DFT results

6-cation-layer rutile (P42/mnm) TiO2(100) slab in vacuum, 2×2 supercell, on each face 1 × (3 O → 2 N) per 54 Å² by r2SCAN+rVV10 (remark: not checked against measurements) -> mean bond length of N bound to 3 cations (at the face with the lower vacuum level) 1.89 Å, mean Bader charge of N bound to 3 cations (at the face with the lower vacuum level) -1.36 e, mean bond length of O bound to 2 cations (at the face with the lower vacuum level) 1.83 Å, mean Bader charge of O bound to 2 cations (at the face with the lower vacuum level) -1.10 e, mean bond length of O bound to 3 cations (at the face with the lower vacuum level) 2.00 Å, mean Bader charge of O bound to 3 cations (at the face with the lower vacuum level) -1.20 e